Simulation summary

According to HSE06+rVV10 on r²SCAN+rVV10 geometries, 1T-SnS2 monolayer, free-standing, with one top-side S point vacancy and one In atom (remark: the same calculation in r2SCAN+rVV10 missed its lab check) has a binding energy at the most stable site, relative to the free atom (positive = bound) of 2.61 eV, a penetration transition-state energy vs. free atom of -0.62 eV, an energy at the most stable site relative to an adatom on the pristine sheet of -0.39 eV and an energy relative to an adatom on the pristine sheet at the transition state for passing through of 1.61 eV.
According to rev-vdW-DF2, Sn single atom + V_S(top) + V_S(bottom), same column, in free-standing 1H-NbS2 monolayer (remark: the same calculation in r2SCAN+rVV10 missed its lab check; a lower state that displaces an atom of the sheet isn't counted) has a binding energy at the most stable site, relative to the free atom (positive = bound) of 4.02 eV, an energy change on moving one Sn atom from the bulk to its most stable site of -0.73 eV and an energy at the most stable site relative to an adatom on the pristine sheet of 0.23 eV.
According to rev-vdW-DF2 on r²SCAN+rVV10 geometries, single Pd atom on freestanding 1T-HfSe2 monolayer with two Se vacancies at nearest sites on opposite faces (remark: the same calculation in r2SCAN+rVV10 missed its lab check; the empty opening is metastable) has a binding energy at the most stable site, relative to the free atom (positive = bound) of 5.10 eV, a penetration transition-state energy vs. free atom of -4.20 eV, an energy at the most stable site relative to an adatom on the pristine sheet of -1.73 eV and an energy relative to an adatom on the pristine sheet at the transition state for passing through of -0.84 eV.
According to r2SCAN, the Ru–Ru solute pair (both atoms on Cu lattice sites) in copper (Cu) (Fm-3m, no. 225) (cell with 108 lattice sites, actual separation 3.64 Å, nominal site separation 3.57 Å, 4 mutual host neighbours) (remark: this method missed its lab check on indium's pairs in Cu and Ag; the interaction reaches far, so further shells and periodic images may matter; may not be converged with the k-mesh) has a binding energy (positive for attraction) of -0.013 eV.
According to r²SCAN+rVV10, one W adatom on free-standing monolayer 1H-MoS2 with a 21.8° pentagon-heptagon tilt boundary containing S-S bonds (remark: this method missed its lab check) has a binding energy at the most stable site, relative to the free atom (positive = bound) of 9.15 eV, an energy change on moving one W atom from the bulk to its most stable site of -0.79 eV and an energy at the most stable site relative to an adatom on the pristine sheet of -7.22 eV.
According to HSE06+rVV10 on r²SCAN+rVV10 geometries, one Zr atom on free-standing monolayer h-BN with a four-atom hole (one B and its three neighbours) (remark: the same calculation in r2SCAN+rVV10 missed its lab check) has a binding energy at the most stable site, relative to the free atom (positive = bound) of 3.92 eV and an energy at the most stable site relative to an adatom on the pristine sheet of -2.81 eV.
At the rev-vdW-DF2 on r²SCAN+rVV10 geometries level, single Sb atom on freestanding graphene containing a V6 pore (one missing hexagon) (remark: the same calculation in r2SCAN+rVV10 missed its lab check) shows a binding energy at the most stable site, relative to the free atom (positive = bound) of 6.22 eV and an energy at the most stable site relative to an adatom on the pristine sheet of -6.04 eV.
According to r²SCAN+rVV10, single Pd adatom on a free-standing pristine 1H-MoS2 monolayer (remark: this method missed its lab check) has a binding energy at the most stable site, relative to the free atom (positive = bound) of 2.65 eV and an energy change on moving one Pd atom from the bulk to its most stable site of 1.79 eV.
According to r²SCAN+rVV10, one Ag adatom on free-standing monolayer 1H-MoS2 with a 21.8° pentagon-heptagon tilt boundary containing Mo-Mo bonds (remark: this method missed its lab check) has a binding energy at the most stable site, relative to the free atom (positive = bound) of 2.49 eV, a penetration transition-state energy vs. free atom of 0.26 eV, an energy change on moving one Ag atom from the bulk to its most stable site of 0.67 eV, an energy relative to bulk Ag at the transition state for passing through of 3.43 eV, an energy at the most stable site relative to an adatom on the pristine sheet of -1.63 eV and an energy relative to an adatom on the pristine sheet at the transition state for passing through of 1.13 eV.
At the r²SCAN+rVV10 level, one Mo atom on free-standing monolayer 1H-MoS2 with two S vacancies, one in each face and as close as they can be (remark: this method missed its lab check) shows a binding energy at the most stable site, relative to the free atom (positive = bound) of 3.54 eV, a penetration transition-state energy vs. free atom of -0.85 eV, an energy change on moving one Mo atom from the bulk to its most stable site of 2.45 eV, an energy relative to bulk Mo at the transition state for passing through of 5.14 eV, an energy at the most stable site relative to an adatom on the pristine sheet of -2.36 eV and an energy relative to an adatom on the pristine sheet at the transition state for passing through of 0.33 eV.
At the r²SCAN+rVV10 level, Rh/1H-MoS2 monolayer with one upper-face S monovacancy (one Rh atom, no substrate) (remark: this method missed its lab check) shows a binding energy at the most stable site, relative to the free atom (positive = bound) of 4.72 eV, a penetration transition-state energy vs. free atom of 0.23 eV, an energy change on moving one Rh atom from the bulk to its most stable site of 1.06 eV, an energy relative to bulk Rh at the transition state for passing through of 6.01 eV, an energy at the most stable site relative to an adatom on the pristine sheet of -1.74 eV and an energy relative to an adatom on the pristine sheet at the transition state for passing through of 3.21 eV.
According to HSE06+rVV10 on r²SCAN+rVV10 geometries, one Ni atom on free-standing monolayer h-BN with a single B vacancy, at 6% biaxial tension (remark: the same calculation in r2SCAN+rVV10 missed its lab check) has a binding energy at the most stable site, relative to the free atom (positive = bound) of 7.52 eV and an energy at the most stable site relative to an adatom on the pristine sheet of -6.93 eV.